{"compound": "α-cristobalite SiO2(101) with 4.9 single silanols per nm²", "system": "surface O atom (bonded to H and Si, and to In of the adsorbate; donating an H bond to Cl; 0.1 Å above the adsorbate-free surface's top heavy atom) beside the adsorbed product of the step In-O-H* + HfCl4 → In-O-HfCl3* + HCl (earlier: InMe3 binds at O-H and loses Me as CH4, then H2O replaces the grafted group's Me with OH, releasing CH4 (twice)), coverage 0.61 per nm²", "method": "r2SCAN on r2SCAN+rVV10 geometries", "remark": "the product may have lower forms", "ground-state Bader charge of O [e]": -1.46, "final-state Bader charge of O, including the core-hole charge [e]": -0.89}
{"compound": "gaseous AlBr3(NCMe)⁻", "system": "doublet, anion of: (acetonitrile)tribromoaluminium", "method": "ωB97X-D3(BJ)", "charge on the Al atom from Hirshfeld population analysis (HPA) [e]": 0.35, "charge on each bromine atom by Hirshfeld partitioning [e]": -0.32, "Hirshfeld charge on the acetonitrile ligand [e]": -0.40, "Hirshfeld atomic spin population of aluminum": 0.05, "Hirshfeld atomic spin population of each Br": 0.00, "Hirshfeld spin population on the acetonitrile ligand": 0.94}
{"compound": "amorphous InGaZnO4 (cooled at 3 K/ps)", "system": "O atom (bonded to 3 In and 1 Zn; 3.31 Å from the defect) at interstitial H (charge +1; as a hydroxyl; nearest metals Ga at 2.3 Å, Ga at 2.4 Å, In at 2.6 Å, Ga at 3.0 Å and Ga at 3.0 Å)", "method": "r2SCAN", "remark": "such values missed their lab check; a learned potential made the glass; the sign means little, as η is near 1", "¹⁷O C_Q [MHz]": 2.37, "asymmetry parameter of the nuclear quadrupole interaction": 0.99}
{"compound": "Al/1T-TiS2 monolayer with one upper-face S monovacancy (one Al atom, no substrate)", "method": "rev-vdW-DF2 on r2SCAN+rVV10 geometries", "remark": "the same calculation in r2SCAN+rVV10 missed its lab check; a site away from the opening is lower", "−ΔE_ads at the most stable site, relative to the free atom [eV]": 3.04, "energy of the lowest-energy site referenced to the adatom on the pristine sheet [eV]": 0.24}
{"compound": "β-Si3N4(0001) with 6.0 NH2 and 6.0 NH per nm²", "system": "band of the N-H stretch of hydrogen-bonded NH bonded to two Si (one mode per cell) at the reacting site after the step N-H* + SiMe3(NMe2) → N-SiMe2(NMe2)* + CH4, 1.5 nm² cell", "method": "r2SCAN+rVV10", "remark": "such values missed their lab check in r2SCAN+rVV10; the product may have lower forms", "harmonic frequency [cm-1]": 3326, "harmonic wavenumber after deuteration (H → D) [cm-1]": 2429}
{"compound": "Ti(CH3)Cl3(ads) → TiCl3(ads) + CH3(ads) on C49-TiSi2(021) (Si termination, a < c < b)", "method": "harmonic transition-state theory on RPBE//rev-vdW-DF2", "remark": "DFT didn't follow the whole path", "log10 of the fraction of gas-phase collisions with the surface that lead to reaction at 300 °C": -15.6}
{"compound": "AlCl4 on Al/Ni-terminated NiAl(110)", "method": "RPBE//rev-vdW-DF2", "remark": "the same calculation in rev-vdW-DF2 missed its lab check", "formation energy E_f with respect to solid aluminum and gaseous HCl and H2 [eV]": -4.10}
{"compound": "YH2⁺ + H + 2e⁻ channel in electron ionization of gaseous YH3", "method": "B2GP-PLYP-D3(BJ)//ωB97X-D3(BJ)", "remark": "not checked against measurements", "thermochemical threshold Eth(0 K) [eV]": 9.16}
{"compound": "zincblende Al0.83Sc0.17N with 4.17% Y cation substitution", "system": "σ = 0, single SQS configuration, Al38Sc8Y2N48", "method": "HSE06 on r2SCAN+rVV10 geometries", "remark": "not checked against measurements", "E − Ewz [meV per formula unit]": 87.5}
{"compound": "C adatom on the Ru(0001) surface with an initial O areal density of 3.9 nm⁻²", "system": "surface cell area 1.02 nm²", "method": "r2SCAN+rVV10//rev-vdW-DF2", "remark": "the same calculation in rev-vdW-DF2 missed its lab check on clean surfaces", "formation energy (reference species: CH4(g), H2(g)) [eV]": 1.97, "coverage-induced change in adsorption energy from the clean surface (positive if weaker) [eV]": 0.84}
{"compound": "TiN(111), with a full layer of O in the places of the next N, and H on one O in three versus amorphous HfO2 with 6.7 OH per nm²", "system": "initial uptake of MoO2Cl2 after the inhibitor acetylacetone (enol) (100 Pa; a layer with a one-molecule gap in each cell wherever it stays), precursor at 10 Pa", "method": "transition-state theory on r2SCAN+rVV10 (no better than guessing on published processes)", "remark": "this method missed its lab check on sticking probabilities; first steps on ideal surfaces, not a film's selectivity; one patch of a glass that a learned potential made; the limits are for a further step that takes 1 s or no time; this approach missed its lab check on selectivity; uptake on HfO2 is rough; uptake on oxidised TiN is rough", "lower limit of log10 of the uptake rate on oxidised TiN over that on HfO2 at 250 °C": -1.5, "lower limit of log10 of the uptake rate on oxidised TiN over that on HfO2 at 400 °C": -2.1, "upper limit of lg(R_TiN,ox/R_HfO2) at T = 250 °C": 0.0, "upper limit of lg(R_TiN,ox/R_HfO2) at T = 400 °C": 0.1}
{"compound": "regular Si-O bond near the interface of SiO2 on the polar faces of GaN", "system": "1.3 Å into the amorphous SiO2 from interface 1, the Ga face, (0001), of GaN against SiO2, total charge 0, reaction: among the atoms of Si-O + H2, a step that breaks Ga-O and H-H and forms Ga-H and O-H", "method": "HISS", "remark": "one path at one site in one model; a more direct path may be much lower; not checked against measurements", "energy at the top of the minimum-energy path relative to the unreacted neutral site and isolated H2 [eV]": 2.73}